First-principles data

compound	space group	system	functional	remark	energy relative to the Cm ordering with 50% unlike pairs [meV atom⁻¹]
In₃As₂Sb	Cm, No. 8	-	DFT-r2SCAN	doubtful: it includes the strain energy of another functional's geometry	5.719
W₄S₃Se₅	Cm, No. 8	ordered Cm structure with 45% unlike-atom pairs	PBE+D3(BJ)	-	1.213
Nb₃AsP₂	Cm, No. 8	ordered Cm structure with 25% unlike-atom pairs	DFT-PBE	doubtful: it includes the strain energy of another functional's geometry	-3.464
indium gallium nitride InGa₂N₃	Cm, No. 8	ordered Cm structure with 44% unlike-atom pairs	PET-OMAD-S (machine-learned potential)	-	19.58